Calculated properties

hybrid DFT (HSE06) predicts that P_C with added H near the interface of SiO2 on the 4H polytype of SiC, (11-20) face (Δz = 2.1 Å into 4H-SiC from interface 1) (remark: one site in one model; one charge is only metastable; this method missed its lab check) has a thermodynamic transition level ε(0/-1) relative to the 4H-SiC valence band maximum of 4.06 eV and a thermodynamic transition level ε(0/-2) relative to the 4H-SiC valence band maximum of 3.45 eV.
TASK predicts that a C vacancy near the interface of Al2O3 on 4H-SiC(0001) (1.4 Å into the 4H-SiC from interface 1, the Si face, (0001), of 4H-SiC against Al2O3, at a site bonded to 4 Si) (remark: one site in one model; one charge is only metastable; the defect moves or rebonds away from this site; not converged with the cell's size; the same calculation in HSE06 missed its lab check) has a thermodynamic transition level ε(+4/+2) relative to the 4H-SiC valence band maximum of -0.12 eV and a thermodynamic transition level ε(+3/+2) relative to the 4H-SiC valence band maximum of -0.26 eV.